First-principles data

DFT (r2SCAN) gives the (221) copper tungstate surface (No. 2) (terminated by a half-occupied layer of O over a half-occupied layer of O and CuO) an O surface-atom displacement along the outward normal, referenced to the slab center of -0.63 angstrom.